Computed values

## AlInB6N8 (No. 8)
PBEsol results
computed band-gap energy: 1.9 eV

## ordered Hf0.5Zr0.5Se2 (No. 11), two-dimensional (2D) nanosheet, 1 layer
HSE03 results
computed band-gap energy: 0.9 eV

## CsBiF6 (R-3), (11-20) surface, 4.0 Å film
PBE results
computed band-gap energy: 3.3 eV

## α-quartz silicon dioxide(0001), 12.7 Å film
HSE06@PBE results
computed band-gap energy: 5.8 eV
measured: bulk SiO2 (α-quartz, P3121): band gap 8.9 eV